DFT results

compound  symmetry  system  method  mean electron effective mass [m_e]
Cu2NbVO6  #146  -  rev-vdW-DF2  2.07
SrMg2Sb2O8  #148  +2.25% (0001) biaxial strain, out-of-plane dimension fixed  HSE06  0.39